DFT results

Al2PAs (space group R3m), ε_biax = -1.5% in the (0001) plane
functional: DFT-PBEsol
static εr: 10.9

wurtzite aluminum antimonide
functional: DFT-PBEsol
remark: doubtful
mean clamped-ion dielectric constant: 11.61
experimental value: AlSb (F-43m): electronic permittivity = 10.24 (300 K)

IrNi5Cu2Al8 (space group Cmmm), ε_biax = +2% in the (001) plane
functional: DFT (r2SCAN)
cell volume per atom: 12.6 Å^3/atom

YSc2N3 (space group P4/mmm), -0.75% biaxial strain in the (100) plane
functional: DFT-PBEsol
lattice parameter c: 13.68 angstrom
calculated density: 5.042 g/cc
average nearest-neighbor distance: 2.237 angstrom
minimum distance from Sc to its nearest neighbors: 2.164 angstrom
maximum distance from Sc to its first-shell neighbors: 2.349 angstrom
strain perpendicular to the (100) plane: 0.387 %

TaHfTe4 (space group P2/m)
functional: PBE+D3(BJ)
ΔEf: -0.55 eV atom⁻¹

AgBP2S6, 2D sheet
functional: r²SCAN+rVV10
E_vac − E_CBM: 4.39 eV

CuPt-ordered InGaAs2 (space group R3m), +4.5% biaxial strain in the (0001) plane
functional: DFT-PBEsol
strain perpendicular to the (0001) plane: -2.322 %

PbTiO2Te (space group P4/mmm)
functional: DFT (LDA)
cell volume per atom: 17.6 Å^3/atom

W4S3Se5 (space group P3m1)
functional: HSE06@PBE
calculated lowest direct bandgap: 1.411 eV

AgInSn (space group Cm), ε_biax = +1% in the (010) plane
functional: PET-MAD-S 1.6 (machine-learned potential)
remark: doubtful
energy relative to the unstrained structure: 0.895 meV atom⁻¹
average in-plane stress (tensile positive): 0.583 GPa

SnCd3Zn3Se7 (space group R3m)
functional: PET-OMAD-S (machine-learned potential)
ΔEf: -0.52 eV atom⁻¹

Ca3NAs (space group Pm-3m)
functional: DFT-PBE
calculated density: 3.200 g/cc
average nearest-neighbor distance: 2.583 angstrom
unit-cell parameter a: 4.770 angstrom
average As-site bond length (12 nearest neighbors): 3.373 angstrom

Y3Sc3GaN7 (space group R3m)
functional: SCAN
hole eff. mass (directional harmonic avg.): 0.527 m0

NiAg (space group P63/mmc)
functional: MACE-MPA-0 (machine-learned potential)
elastic constant C44: 35.07 GPa
νH: 0.331
longitudinal sound velocity vl (polycrystalline): 4.355 km s⁻¹
shear sound speed (polycrystalline): 2.187 km s⁻¹
elastic-constant Debye temperature TD: 298.9 K

hcp nickel (space group P63/mmc)
functional: DFT-PBE
calculated density: 8.923 g/cc
average nearest-neighbor distance: 2.485 angstrom
unit-cell parameter a: 2.485 angstrom
lattice parameter c: 4.085 angstrom
average Ni-site bond length (12 nearest neighbors): 2.490 angstrom
experimental value: a = 2.495, c = 4.048 Å (hcp, 298 K); Ni (fcc, Fm-3m): density = 8.9 g/cm³ (298 K)

nickel disilicide (NiSi2) (space group I4/mcm), ε_biax = +0.8% in the (001) plane
functional: DFT-PBEsol
calculated band gap: 0.00 eV